- Sc₆Ru₅Fe (space group Immm), neutral Fe on the Ru site (site 3 of 3), 24-atom supercell, elemental reference states: DFT (PBEsol) formation energy E_f 0.99 eV
- (001)-oriented KGeTe₃ surface (space group P1̄), 6.5 Å thick film: N12 electron affinity χ 3.06 eV
- Mg₆Si₂SO (space group C2/m): r2SCAN meta-GGA O–neighbour distance averaged over the 6 closest atoms 2.166 Å, S–neighbour distance averaged over the 6 closest atoms 2.495 Å
- WMoSe2Te2 (space group Cm): DFT-LDA (remark: doubtful: it includes the strain energy of another functional's geometry) E_form -0.42 eV/atom
- Ti2Co2Pd (space group P4/mbm), (101) surface, 7.9 Å film: HSE06 hybrid DFT computed band gap 0.00 eV
- SnGe7Si4 (space group Pm): r2SCAN meta-GGA a-axis length 6.933 Å, lattice constant b 4.005 Å, unit-cell parameter c 9.807 Å, angle between the a and c axes of the conventional cell 90.02 °
- (112̄0)-oriented TiCo₂Al₂ surface (space group R3m), 5.5 Å thick film: r2SCAN meta-GGA (remark: doubtful) work function φ 3.76 eV
- Ca₂Ir₃ZnGa₄ (space group P4̄m2): r2SCAN meta-GGA a-axis length 4.096 Å, unit-cell parameter c 10.82 Å
- CaNiO₃ (space group I4/mcm): HSE06 hybrid DFT magnetic moment 0.00 μ_B/atom
- (001)-oriented vanadium monoboride surface (space group Pnma), 6.4 Å thick film: r2SCAN meta-GGA surface formation energy 4.22 J/m²
- Ca₂Al₇Ga (space group C222): MS-PBEl N(E) within ~0.4 eV of EF 0.300 states/eV per atom
- In3GaAl4N8 (space group Pm), neutral In interstitial, 32-atom cell, from the pure elements: PET-OMat-S (machine-learned potential) formation energy E_f 6.90 eV
- MgRh₂Zn (space group P4/mmm), neutral Mg on the Zn site, 32-atom supercell, elemental reference states: r2SCAN+SOC formation energy E_f -0.03 eV
- Cd₄ZnS₄Se (space group R3m): Stillinger-Weber (force field) polycrystalline shear modulus in the Voigt-Reuss-Hill approximation 40.23 GPa, aggregate Young's modulus Y (VRH) 99.78 GPa, elastic modulus C11 120.9 GPa, elastic modulus C12 36.92 GPa, elastic modulus C13 33.73 GPa, elastic modulus C33 125.1 GPa
- (100)-oriented CaZn₂Sn₂ surface (space group I4/mmm), 4.5 Å thick film: r2SCAN meta-GGA work function φ 3.85 eV
- Ba2Mg2Au2SiGe3 (space group C2): DFT (PBEsol) (remark: doubtful: it relaxed to a cell whose proportions differ from the given one's by over 8%) V/N 22.4 Å^3/atom